Calculations on LuTiTaO6 [P21/c] with Boltzmann equation in r2SCAN yield a share of the lattice thermal conductivity that is tunnelling between modes at 300 K by the Boltzmann equation in r2SCAN of 16.00 %, a ratio of the best direction's lattice thermal conductivity to the worst's at 300 K by the Boltzmann equation in r2SCAN of 1.64, a lattice thermal conductivity in r2SCAN at 300 K in the worst direction of 2.61 W/(m K), a mean width of the phonons, as a share of their frequency, at 300 K by the Boltzmann equation in r2SCAN of 2.10 % and a mean lattice thermal conductivity at 300 K by the Boltzmann equation in r2SCAN of 3.28 W/(m K). With Boltzmann equation in r2SCAN, we obtain for Zn3InAlO6 [R3m] a share of the lattice thermal conductivity that is tunnelling between modes at 300 K by the Boltzmann equation in r2SCAN of 0.89 %, a ratio of the best direction's lattice thermal conductivity to the worst's at 300 K by the Boltzmann equation in r2SCAN of 2.04, a lattice thermal conductivity in its worst direction at 300 K by the Boltzmann equation in r2SCAN of 15.00 W/(m K), a mean width of the phonons, as a share of their frequency, at 300 K by the Boltzmann equation in r2SCAN of 1.02 % and a mean lattice thermal conductivity in r2SCAN at 300 K of 25.4 W/(m K). With Boltzmann equation in r2SCAN, we obtain for Gd<sub>6</sub>NiTe<sub>2</sub> [P-62m, #189] a share of the lattice thermal conductivity that is tunnelling between modes at 300 K by the Boltzmann equation in r2SCAN of 5.22 % and a mean width of the phonons, as a share of their frequency, at 300 K by the Boltzmann equation in r2SCAN of 1.16 %. With Boltzmann equation in r2SCAN, we obtain for Mg<sub>2</sub>N<sub>4</sub>SiSn [I-42m, #121] a share of the lattice thermal conductivity that is tunnelling between modes at 300 K by the Boltzmann equation in r2SCAN of 0.31 %, a ratio of the best direction's lattice thermal conductivity to the worst's at 300 K by the Boltzmann equation in r2SCAN of 1.27, a lattice thermal conductivity in its worst direction at 300 K by the Boltzmann equation in r2SCAN of 41.86 W/(m K), a mean width of the phonons, as a share of their frequency, at 300 K by the Boltzmann equation in r2SCAN of 0.35 % and a mean lattice thermal conductivity in r2SCAN at 300 K of 49.3 W/(m K).